First-principles data

PrHoS$_{3}$ (Cmcm) / r2SCAN shifted to the HSE06 gap / refractive index in the long-wavelength limit 2.54 / ion-clamped dielectric constant 6.44 / optical constant n at 589 nm 2.73 / long-wavelength birefringence 0.091 / optical anisotropy Δn (589 nm) 0.124 / optical absorption edge at 1 μm⁻¹ (direct transitions only) 2.53 eV
C$_{10}$H$_{10}$ClN$_{3}$O$_{2}$S (Cc) / r2SCAN+rVV10 shifted to the HSE06 gap / refractive index in the long-wavelength limit 1.76 / ion-clamped dielectric constant 3.10 / optical constant n at 589 nm 1.80 / long-wavelength birefringence 0.301 / optical anisotropy Δn (589 nm) 0.345 / Abbe's number 25
CsHgNbCl6 (P312) / r2SCAN+rVV10 shifted to the HSE06 gap / refractive index in the long-wavelength limit 2.24 / ion-clamped dielectric constant 5.00 / long-wavelength birefringence 0.495 / optical anisotropy Δn (589 nm) 1.841 / optical absorption edge at 1 μm⁻¹ (direct transitions only) 1.64 eV / calculated E$_{onset}$ − E$_{g}$ 0.04 eV
Pb$_{3}$Po$_{2}$I$_{2}$ (C2/m) / r2SCAN+rVV10 shifted to the HSE06 gap / refractive index in the long-wavelength limit 3.64 / ion-clamped dielectric constant 13.3 / optical constant n at 589 nm 5.28 / long-wavelength birefringence 0.765 / optical anisotropy Δn (589 nm) 2.237 / optical absorption edge at 1 μm⁻¹ (direct transitions only) 1.31 eV